GeInSbTe4 (R3m) by rVV10 => ΔHf -0.04 eV atom⁻¹
Ca-La-Sn compound Ca3La3Sn2 (Pmmm) by PET-OMat-S (machine-learned potential) => ΔHf -0.41 eV atom⁻¹
ordered Mg0.25Zn0.75S (P3m1) by SCAN (remark: doubtful: it includes the strain energy of another functional's geometry) => ΔHf -1.14 eV atom⁻¹
ScTaGa2As2 (scandium tantalum gallium arsenide) (F222) by DFT (LDA) => ΔHf -0.46 eV atom⁻¹
ordered MgSe0.8Te0.2 (I-4m2) by DFT-PBE => ΔHf -1.17 eV atom⁻¹
Al-Cu compound AlCu (Pm-3m) by PBE+D3 (remark: doubtful: it includes the strain energy of another functional's geometry) => ΔHf -0.16 eV atom⁻¹ [experiment: AlCu (C2/m): formation enthalpy = -9.8 kcal/mol (298 K)]
ZrCrN2 (zirconium chromium nitride) (P-6m2) by MS2 (remark: not the ground state; doubtful: it includes the strain energy of another functional's geometry) => ΔHf -1.04 eV atom⁻¹
Li6Mn2GeF18 (P321) by PBE+U => ΔHf -2.94 eV atom⁻¹
TaWCN (Cm) by PET-MAD-S 1.6 (machine-learned potential) => ΔHf -0.65 eV atom⁻¹
Pt-Co-Ni compound Pt2CoNi (I-4m2) by DFT-PBEsol => ΔHf -0.06 eV atom⁻¹
NaLiTa2O6 (sodium lithium tantalum oxide) (Cmmm) by DFT-r2SCAN => ΔHf -2.89 eV atom⁻¹
As2CoAlO6 (Pmm2) by DFT (LDA) (remark: doubtful: it includes the strain energy of another functional's geometry) => ΔHf -1.48 eV atom⁻¹